| compound | space group | method | bulk modulus B [GPa] |
|---|---|---|---|
| tetragonal YAgF4 | I41/amd | r2SCAN meta-GGA | 92 |
| hexagonal Y2RhSi3 | P63/mmc | r2SCAN meta-GGA | 112 |
| ZrTiSnO6 | P42nm | r2SCAN meta-GGA | 216 |
| hexagonal Ca3PdSn3Ge2 | P-62m | r2SCAN meta-GGA | 60 |